{"compound": "(101) surface of α-cristobalite SiO₂ with 4.9 fluorine atoms per square nanometer", "system": "etch step (*O)3SiF + HF(g) → (*O)2SiF2 + *OH (HF breaking the Si-O back bond), cell area 1.63 nm²", "method": "HSE06-D3(BJ)//r2SCAN+rVV10", "theoretical energy gap Eg of the thin slab with its surface states prior to the reaction [eV]": 8.23, "E_HOMO − E_vac of the slab before reaction [eV]": -10.3, "slab conduction band minimum (CBM) including surface states, relative to vacuum, before reaction [eV]": -2.07, "theoretical band gap of the thin slab at the transition state, including surface states [eV]": 8.11, "theoretical post-reaction thin-slab bandgap (products adsorbed, surface states included) [eV]": 8.19}
{"compound": "Si(100)-(2×1), with one I on each dimer atom", "system": "etch step (*Si)2(*SiI)SiI + I2(g) → (*Si)(*SiI)SiI2 + *SiI (I2 breaking the Si-Si back bond), 1.18 nm² cell", "method": "HSE06-D3(BJ)//r2SCAN+rVV10", "remark": "includes the strain of a crowded layer; its k-points omit Γ, so the gap may be too wide", "theoretical energy gap Eg of the thin slab with its surface states prior to the reaction [eV]": 1.85, "E_HOMO − E_vac of the slab before reaction [eV]": -5.86, "slab conduction band minimum (CBM) including surface states, relative to vacuum, before reaction [eV]": -4.02}
{"compound": "clean β-Si₃N₄(0001) surface", "system": "etch step *NH + HBr(g) → Br (on 1 Si) + *NH-H (HBr splitting its H-Br bond; once the site has reacted with 1 HBr), cell area 1.50 nm²", "method": "r2SCAN+rVV10", "remark": "the surface is metastable, as it has a lower form", "theoretical energy gap Eg of the thin slab with its surface states prior to the reaction [eV]": 2.79, "theoretical band gap of the thin slab at the transition state, including surface states [eV]": 2.82, "theoretical post-reaction thin-slab bandgap (products adsorbed, surface states included) [eV]": 2.61}